Calculated properties

Compound & Symmetry & Case & Functional & Bulk modulus B_0 [GPa] & experimental value \\
\hline
W2Ti3Hf2N7 & R3m & - & PET-OMat-S (machine-learned potential) & 286 & - \\
hexagonal ZnNi₆Sc & P-6m2 & - & SevenNet-l3i5 (machine-learned potential) & 168 & - \\
Mg3TaO4 & Cmmm & on the lattice of Mg3VO4 & SevenNet-0 (machine-learned potential) & 178 & - \\
orthorhombic carbon ditelluride & Ibam & - & HSE06+D3(BJ) & 9 & - \\
monoclinic ZnAg₂SiSe₂Te₂ & C2 & - & PET-OMAD-S+D3(BJ) (machine-learned potential) & 55 & - \\
Y3Ni2Cu3 & P-62m & - & MACE-MPA-0 (machine-learned potential) & 72 & - \\
rock-salt PbTe & Fm-3m & - & DFT-PBEsol & 45 & bulk modulus 39.76 GPa (NaCl-type, 298 K, adiabatic) \\
rhombohedral CuSr₈N₄ & R-3m & - & PET-OMAD-S (machine-learned potential) & 26 & - \\
orthorhombic HgZnRu₂Cr & Pmmn & - & DFT-PBEsol & 144 & - \\
FeCo5Ge3 & P63/mcm & - & PET-OMat-S (machine-learned potential) & 177 & - \\
tetragonal HfBa₂O₄ & I4/mmm & - & BEEF-vdW & 108 & - \\
Ag3TlHfS4 & P-43m & - & DFT-PBEsol & 42 & - \\
ErPtO2 & R-3m & - & SevenNet-0 (machine-learned potential) & 105 & - \\
cubic CaLi₂Ge & Fm-3m & - & DFT-r2SCAN & 41 & - \\
orthorhombic Co₅Cu₃ & Pmm2 & - & MACE-MPA-0 (machine-learned potential) & 169 & - \\
AgAlSiTe2Se2 & P1 & - & PET-OMAD-S (machine-learned potential) & 33 & - \\